First-principles data

crystal, symmetry, case, theory, remark, result
Sr3CrN4, "Pbca, #61", -, r2SCAN, -, calculated electronic band gap 1.9 eV
Dy2AlS, Cmcm, -, r2SCANh, -, E_f -1.4 eV per atom
CrSe2, "P-3m1, #164", (0001) slab, r2SCAN+rVV10, -, specific surface energy 0.3 J/m²
Mg4Ga8Sn4AsN15, Cm, (110) surface, r2SCAN, may be polar, specific surface energy 1.5 J/m²
OsSbSe, "P2_1/c, #14", -, HSE06, -, calculated direct gap Eg^dir 1.93 eV
Y3IrO6, R-3, interstitial N, "r2SCAN, against HSE06's band edges", -, acceptor energy level EA measured from the top of the valence band 0.75 eV; deepest defect level measured from the nearest band edge 1.27 eV
Ag3AuGa20S32, I-42m, -, HSE06, -, bandgap calculated with spin–orbit coupling (SOC) 2.15 eV; mass per unit volume 3.95 g/cm3; energy relative to the most stable decomposition products 11 meV per atom
SrCu9Sn4, "I4/mcm, #140", -, r2SCAN, -, shear modulus μ 54 GPa; E 138 GPa
CrFe3As4, "Pm, #6", -, r2SCAN, -, magnetic moment per atom 0.0 μB per atom
rutile MnF2, "P4_2/mnm, #136", -, r2SCAN, -, magnetic moment per atom 0.0 μB per atom
Heusler Co2MnSb, Fm-3m, pair: Co Mn, "PET-OMATPES scaled to r2SCAN, in a cluster expansion on structures that the potential relaxed and DFT didn't", or higher, DFT-scaled disordering temperature from a machine-learning potential's cluster expansion 4000 K; temperature of complete disorder from a cluster expansion fitted to a machine-learned potential and scaled to DFT 4000 K
ScGa15Mo8O48, "Fmm2, #42", (100) slab, r2SCAN, may be polar, specific surface energy 0.9 J/m²
HgCd7Zn8Te12Se4, "P1, #1", -, HSEsol, -, E_f -0.6 eV per atom
La2SnSb, "Cmcm, #63", (101) slab, PBEsol, -, specific surface energy 0.7 J/m²
Zr5Sb3N, "P6_3/mcm, #193", -, r2SCAN, -, average volume per atom 20 Å³ per atom
Ruddlesden-Popper Sr2TiO4, -, Mn-on-Ti substitution (MnTi), "r2SCAN, against HSE06's band edges", -, acceptor energy level EA measured from the top of the valence band 3.02 eV